Computed values

PBE+D3(BJ) run on GaBNP [P6̄m2, No. 187] finished: a = 3.199 angstrom, length of lattice vector c = 6.726 angstrom